Simulation summary

We ran DFT (r2SCAN) on diffusion of the Si vacancy along the coincidence interface of tetragonal MoSi2(110) with N-terminated TiN(111) (4:9 coincidence cell, rotation angle 0.1°, TiN strained by 0.9% and 0.6%) (remark: this method missed its lab check; an idealized interface) and found that its defect formation energy at the boundary minus that of the same defect in bulk MoSi2 is -1.70 eV.
We ran r²SCAN+rVV10 on diffusion of the Mo self-interstitial along the coincidence interface of tetragonal MoSi2(110) with two sheets of graphene (commensurate 4:13 surface cells, θ = 13.9°, ε(graphene) = 2.1%, 1.8%) (remark: the same calculation in r2SCAN missed its lab check; an idealized interface) and found that its defect formation energy at the boundary minus that of the same defect in bulk MoSi2 is -7.14 eV.
We ran DFT-PBEsol on diffusion of the Mo self-interstitial along the coincidence interface of tetragonal MoSi2(110) with Si-terminated 3C-SiC(111) (4:9 coincidence cell, rotation angle 0.1°, SiC strained by -2% and -2.3%) (remark: the same calculation in r2SCAN missed its lab check; an idealized interface; the defect's lowest form includes an antisite, and might come apart) and found that its defect formation energy at the boundary minus that of the same defect in bulk MoSi2 is -5.10 eV.
When diffusion of the Mo vacancy along the coincidence interface of tetragonal MoSi2(110) with Ta-terminated WC-type TaN(0001) (matched at 4:9 surface cells, rotated by 0.1°, TaN strained by 2.8% and 2.5%) is calculated with RPBE (remark: the same calculation in r2SCAN missed its lab check; an idealized interface), the defect formation energy at the boundary minus that of the same defect in bulk MoSi2 is -2.14 eV.